First-principles data

the reaction Al(CH3)2Cl* + ZrF4* → Al(CH3)2ClF* + ZrF3* on Al-terminated D023-ZrAl3(110)
functional: harmonic transition-state theory on RPBE//rev-vdW-DF2
remark: only an estimate, as no saddle converged; further bonds break past the saddle
200 °C forward rate constant per site at unit coverages, log10(k/s⁻¹): -0.1
300 °C forward rate constant per site at unit coverages, log10(k/s⁻¹): 2.3
400 °C forward rate constant per site at unit coverages, log10(k/s⁻¹): 3.9
log10 of the reverse reaction rate per site in s⁻¹ at unit coverages and 300 °C: 2.5

reaction MoI4(g) + SiH2Cl2(g) → Mo(SiHCl2)I3(g) + HI(g)
functional: transition-state theory with Eckart tunneling on r²SCAN-D4//ωB97X-D3(BJ) (ωB97X-V for some structures)
remark: not checked against measurements
log10(k_∞/cm³ molecule⁻¹ s⁻¹) at 100 °C: -29.1
log10(k_∞/cm³ molecule⁻¹ s⁻¹) at 200 °C: -26.0
log10(k_∞/cm³ molecule⁻¹ s⁻¹) at 300 °C: -23.9
log10(k_∞/cm³ molecule⁻¹ s⁻¹) at 400 °C: -22.4

clean Pt(111) single-crystal surface, ordered monolayer of the phosphonic acid C7H9O3P (R-PO(OH)2 → RPO3H* + ½ H2, R = benzyl), molecular coverage 5 nm⁻², 2 per periodic cell
functional: r²SCAN+rVV10 on rev-vdW-DF2 geometries
remark: not checked against measurements
per-molecule reaction energy ΔE_r (from the uncoated surface and gaseous reactant, ΔE_r < 0 favorable): -1.15 eV
bare-surface work function Φ_0: 5.83 eV

carbon (C) (space group Fd-3m), Se at a substitutional site, charge +1, spin 1/2, about Cs symmetry, nucleus: C with 4 C at 1.52 to 1.56 Å, 2.46 Å from the atom with the most spin
functional: DD-PBE0 on HSE06 geometries
¹³C Fermi contact term a: 42.2 MHz
¹³C anisotropic hyperfine parameter b (A∥ = a + 2b): 0.76 MHz
spin density integrated over the atom's Voronoi cell: 0.024 electrons

Σ3 (22-1)/(001)[1-10] asymmetric tilt grain boundary in fcc Cu, stretched perpendicular to the GB plane at 0 K, in-plane lattice parameters fixed, bicrystal of 42 sites, 2.5 Å minimum width, GBs 13 Å apart, energy cutoff of 450 eV, strain measured from the undoped bicrystal length, tension taken as positive
functional: RPBE
remark: not fully relaxed
normal stress at 18.75% strain: 10.7 GPa
normal stress at 19.5% strain: 11.2 GPa
normal stress at 21% strain: 10.7 GPa

bare, unpassivated amorphous Al2O3, In atom (in C2H6In; bonded to 2 C, and to 2 O of the surface) of reacted InMe3 (split into C2H6In (on O) and CH3 (on Al)), θ = 0.90 nm⁻²
functional: PBEsol ΔSCF on r²SCAN+rVV10 geometries
remark: not checked against measurements; one small patch, and a learned potential made the glass; other products may be lower
ΔCEBE(In 3d5/2) relative to In bonded to 3 C in gas-phase InMe3: -0.14 eV

aqueous-phase hydrolysis of the Zn-Se linkage by water in the Zn(OH)(H2O)2-SeH cluster representing ZnSe, extra explicit H2O: 3, medium: pure water, reaction: hydrolysis
functional: B3LYP-D4/C-PCM
remark: this method missed its lab check; the metal has fewer neighbors than in many solids, so may react far more easily than its film; the metal may hold too few waters; ωB97M-V's barriers on metals are below measured ones
Gibbs free energy rise ΔG (25 °C, between the two barrier-defining points of ωB97M-V): 56.8 kJ mol⁻¹

amorphous indium gallium zinc oxide with an atomic ratio of In:Ga:Zn = 1:1:4, Zn atom (bonded to 4 O at 1.89 to 2.35 Å), non-defective cell, melt-quench realization 6
functional: LAK on r²SCAN geometries
remark: such values missed their lab check; a learned potential made the glass
⁶⁷Zn quadrupole coupling constant (C_Q): 35.3 MHz

Ruddlesden-Popper form of Sr4Sn3O10, SG P21/c, stress = 0, ideal RP axes a ≤ b
functional: PBEsol
remark: the Ruddlesden-Popper cell can't hold tilts that may lower it
unit-cell dimension a: 4.057 angstrom
b lattice parameter: 4.057 angstrom
cell parameter along the c axis: 28.689 angstrom
V_f.u.: 236.04 Å^3

Hf0.5Zr0.5O2 on Si(001) with an interfacial SiO2 layer, O atom (bonded to 2 Si at 1.62 to 1.69 Å with an angle of 140°; 3.4 Å from the defect's centre; 1.0 Å into the amorphous SiO2 from the Si/SiO2 interface at the channel's upper face) at a Si dangling bond (backed by three Si) (charge -1; 0.2 Å into the Si from the Si/SiO2 interface at the channel's upper face) in a stack
functional: PBEsol ΔSCF on HSE06 geometries
remark: atoms' shifts narrowly missed their lab check; one small model of the interface
O 1s CLS vs. the same atom with the defect absent: -0.44 eV
initial-state component of the O 1s CLS vs. the same atom in the defect-free cell: -0.45 eV
screening part of the defect-induced O 1s core-level shift (same atom, with vs. without the defect): 0.01 eV

amorphous In-Ga-Zn oxide (In:Ga:Zn = 1:4:1), H atom (of a hydroxyl; nearest O at 0.980 and 1.98 Å; its O has Ga at 1.91 Å (which has 5 O), Ga at 1.95 Å (5 O)) at interstitial H (charge -1; as a hydroxyl; nearest metals Ga at 2.4 Å, Ga at 2.6 Å, Zn at 2.7 Å, Ga at 2.8 Å and In at 3.0 Å)
functional: LAK on r²SCAN geometries
remark: such values missed their lab check, which had only other elements; a learned potential made the glass; it may ionize in a larger cell; metals trap two of the electrons, and in HSE06 such forms are almost never as stable as charge +1
²H NMR quadrupolar coupling parameter C_Q: 0.249 MHz
η_Q: 0.07

a-SiO2 surface with an areal OH density of 4.1 × 10¹⁴ cm⁻², reaction O-H* + SiMe2Cl2 → O-SiMe2Cl* + HCl (first ligand exchange), 1.45 nm² supercell
functional: HSE06-D3(BJ)//r²SCAN+rVV10 with a ωB97M-V cluster correction
remark: not checked against measurements; one patch of a glass that a learned potential made
adsorption energy E_ads of the reactant (negative = exothermic): -0.91 eV
overall reaction energy ΔE (isolated reactants → isolated products): -0.44 eV
E(adsorbed products before desorption) − E(separated reactants): -0.70 eV
volatile by-product desorption energy: 0.26 eV

HfO2 on SiO2 (both amorphous), interstitial H (charge +1; 0.1 Å into the amorphous SiO2 from the interface; nearest its centre are H at 0.0 Å, O at 1.0 Å and O at 1.6 Å) in a stack
functional: PBEsol on HSE06 geometries
remark: atoms' shifts narrowly missed their lab check; one small model of the interface
change in O 1s binding energy on introducing the defect (initial-state model, single atom, lower in value of 2 kinds of site 3.5 Å from the defect centre): 0.25 eV
initial-state ΔBE(O 1s) due to the defect (single atom, higher ΔBE of 2 site types 3.5 Å from defect center): 0.57 eV
initial-state Si 2p binding energy shift due to the defect, for a single atom 3.6 Å from the defect centre: 0.30 eV

bare In0.5Ga0.5As(110), Cl atom (bonded to Cl, and to Ga of the surface) of intact adsorbed Cl2, coverage 0.69 per nm²
functional: r²SCAN ΔSCF on r²SCAN+rVV10 geometries
remark: not checked against measurements; the alloy is an ordered stand-in; at best metastable, as a reacted form is lower
initial-state (IS) contribution to the Cl 2p3/2 core-electron binding energy (CEBE) shift from Cl bound to another Cl atom in gaseous Cl2: -0.31 eV

Si on Ga's site with added H near the interface of Si3N4 on the polar faces of GaN, Si3N4/GaN interface 1, gallium-polar (0001) orientation of the GaN, 3.3 Å into the GaN
functional: HISS
remark: one site in one model; the passivant doesn't stay bonded at the defect; its depth differs with its charge; the same calculation in HSE06 missed its lab check
(+2/+1) charge transition level above the VBM of GaN: 2.95 eV
(+1/0) charge transition level above the VBM of GaN: 3.37 eV

fluorinated monoclinic HfO2(001), with 7.6 bridging F per nm², then modified (added HF: 0.9 per nm²), recoil ejection of HfF3 from the surface, HfF3 incl. shared ligands, outward surface-normal kick, 4 Hf-O, 2 F-Hf surface bonds, Hf 1.74 Å below the top atom, 1.06 nm² cell, 0 K
functional: PBEsol on r²SCAN geometries
remark: not checked against measurements
energy required to fully detach neutral HfF3 without re-optimisation of either fragment: 13.39 eV